Computed values

| compound | system | theory | remark | result |
|---|---|---|---|---|
| Si30C10O55H30 supercell representing OSG (SiCOH) with 1 terminal methyl per 3 Si | reaction Si-O + HBr → Si-Br + H-O of one molecule with one Si-O bond, average of 3 typical bonds | rev-vdW-DF2 on r2SCAN+rVV10 geometries | barely checked against measurements; the glass is a bond-switching model; probably about 0.2 eV too low, to judge by coupled cluster on molecules; at some sites the attacked bond doesn't fully break; at some sites a higher saddle may lie on the way | TS energy (relative to the isolated molecule and bare glass) 1.49 eV; barrier height from the molecule's lowest-energy configuration adjacent to the bond 1.61 eV |
| OSG network (SiCOH) of composition Si32C16O48H32 whose bridging units are 25% CH2 | reaction Si-O + H2S → Si-SH + H-O of one molecule with one Si-O bond, scissile bond of 1.64 Å chosen to give a low-energy transition structure, attacked Si center bearing 3 O and 1 C, departing O 2-fold coordinated by Si with a bond angle of 135° | rev-vdW-DF2 on r2SCAN+rVV10 geometries | barely checked against measurements; the glass is a bond-switching model; probably about 0.2 eV too low, to judge by coupled cluster on molecules | TS energy (relative to the isolated molecule and bare glass) 1.30 eV; barrier height from the molecule's lowest-energy configuration adjacent to the bond 1.39 eV |
| non-crystalline Al2SiO5 | reaction Al-O + H2 → Al-H + H-O of one molecule with one Al-O bond, local geometry of one bond selected for a low transition state: length 1.92 Å, Al–O–Al angles involving it 124° and 127°, 5 O nearest neighbours at the attacked Al, 3 Al at the leaving O | PBE0-D3(BJ) on r2SCAN+rVV10 geometries | barely checked against measurements; a learned potential made the glass; probably about 0.2 eV too low, to judge by coupled cluster on molecules; the search is unsure in glasses with a metal | TS energy (relative to the isolated molecule and bare glass) 0.58 eV; barrier height from the molecule's lowest-energy configuration adjacent to the bond 0.80 eV |
| α-cristobalite SiO2(101) surface with a single-silanol density of 4.9 nm⁻² | reaction O-Ni(dmamp)* + H2O → O-Ni(OH)* + Hdmamp (co-reactant's ligand exchange; following O-H* + Ni(dmamp)2 → O-Ni(dmamp)* + Hdmamp; the grafted Ni is bonded to one O and one OH of the surface; dmamp = 1-dimethylamino-2-methyl-2-propoxo), 1.63 nm² slab cell | HSE06-D3(BJ)//r2SCAN+rVV10 | r2SCAN+rVV10 missed its lab check on barriers; a lower path may exist; a spin crossing wasn't calculated; its electronic state is in doubt; the reference surface isn't in its lowest form; the reference surface relaxed to a lower form | relative energy of the transition state (zero = separated reactants) 0.14 eV |
| non-crystalline SnO2 | reaction Sn-O + NH3 → Sn-NH2 + H-O of one molecule with one Sn-O bond, at one representative 2.12 Å Sn–O bond, attacked Sn coordinated by 6 O, leaving O by 4 Sn at 95°, 100° and 117° to that bond | PBE0-D3(BJ) on r2SCAN+rVV10 geometries | barely checked against measurements; a learned potential made the glass; other bonds change too; probably about 0.2 eV too low, to judge by coupled cluster on molecules; the search is unsure in glasses with a metal | TS energy (relative to the isolated molecule and bare glass) 2.37 eV |
| non-crystalline Na2Si2O5 | reaction Si-O + HF → Si-F + H-O of one molecule with one Si-O bond, average of 3 typical bonds | rev-vdW-DF2 on r2SCAN+rVV10 geometries | barely checked against measurements; a learned potential made the glass; probably about 0.2 eV too low, to judge by coupled cluster on molecules; the search is unsure in glasses with a metal; at some sites a higher saddle may lie on the way | TS energy (relative to the isolated molecule and bare glass) 0.83 eV |
| non-crystalline SiCN hydrogenated to 21 at.% H (cell formula Si46N32C26H28) | reaction Si-N + H2 → Si-H + H-N of one molecule with one Si-N bond, representative scissile bond of 1.79 Å, attacked Si center 4-fold coordinated by N, departing N 3-fold by Si, angled 115° and 124° from that bond | rev-vdW-DF2 on r2SCAN+rVV10 geometries | barely checked against measurements; the glass is a bond-switching model; this glass's gap and easiest reactions may be those of defects; probably about 0.2 eV too low, to judge by coupled cluster on molecules | TS energy (relative to the isolated molecule and bare glass) 2.39 eV; barrier height from the molecule's lowest-energy configuration adjacent to the bond 1.91 eV |
| a-SiOₓ (x = 1.75, Si40O70 model) | reaction Si-Si + NH3 → Si-NH2 + H-Si of one molecule with one Si-Si bond, attack at Si bearing 3 O and 1 Si, leaving Si bearing 3 O and 1 Si at 107°, 110° and 112° to the reacting bond, one 2.37 Å bond chosen for low transition-state energy | r2SCAN+rVV10 | barely checked against measurements; the glass is a bond-switching model; probably about 0.2 eV too low, to judge by coupled cluster on molecules | TS energy (relative to the isolated molecule and bare glass) 1.32 eV; barrier height from the molecule's lowest-energy configuration adjacent to the bond 2.01 eV |
| amorphous GeSe | reaction Ge-Ge + H2O → Ge-OH + H-Ge of one molecule with one Ge-Ge bond, at one 2.59 Å bond picked for a low transition state and for a low product, with the attacked Ge bonded to 2 Se and 1 Ge, and the leaving Ge to 3 Se and 1 Ge at angles of 107°, 116° and 122° to the bond | r2SCAN on r2SCAN+rVV10 geometries | barely checked against measurements; a learned potential made the glass; probably about 0.2 eV too low, to judge by coupled cluster on molecules; the highest of 2 saddles | TS energy (relative to the isolated molecule and bare glass) 0.61 eV; barrier height from the molecule's lowest-energy configuration adjacent to the bond 0.49 eV |
| amorphous SiOC (9 at.% C, no H, modeled as Si42C10O64) | reaction Si-O + CH3OH → Si-OCH3 + H-O of one molecule with one Si-O bond, for one representative 1.66 Å Si–O bond, attacked Si coordinated by 3 O and 1 C, leaving O by 2 Si, Si–O–Si angle 129° | PBE0-D3(BJ) on r2SCAN+rVV10 geometries | barely checked against measurements; the glass is a bond-switching model; probably about 0.2 eV too low, to judge by coupled cluster on molecules | TS energy (relative to the isolated molecule and bare glass) 1.80 eV; barrier height from the molecule's lowest-energy configuration adjacent to the bond 2.39 eV |
| non-crystalline Ta2O5 | reaction Ta-O + CH3OH → Ta-OCH3 + H-O of one molecule with one Ta-O bond, average of 3 typical bonds | rev-vdW-DF2 on r2SCAN+rVV10 geometries | barely checked against measurements; a learned potential made the glass; probably about 0.2 eV too low, to judge by coupled cluster on molecules; the search is unsure in glasses with a metal; at some sites the attacked bond doesn't fully break; a higher saddle may lie on the way; the search may have missed a lower form; at some sites it includes a lasting rearrangement of the glass | TS energy (relative to the isolated molecule and bare glass) 2.10 eV |
| hydroxylated monoclinic ZrO2(-111), with 2.3 terminal OH, 2.3 bridging OH and 2.3 H2O per nm² | reaction O-H* + MgCp2 → O-Mg(C5H5)* + CpH (first ligand exchange), 1.33 nm² cell | ωB97M-V//r2SCAN+rVV10 | r2SCAN+rVV10 missed its lab check on barriers; a higher saddle may lie on the way | relative energy of the transition state (zero = separated reactants) -0.83 eV; reverse activation energy from the adsorbed products 1.02 eV |